{"formula": "HfAuAl", "sg": "P6₃/mmc", "xc": "SCAN", "remark": "doubtful: it includes the strain energy of another functional's geometry", "energy per atom referenced to the F4̄3m structure [meV per atom]": 52.64}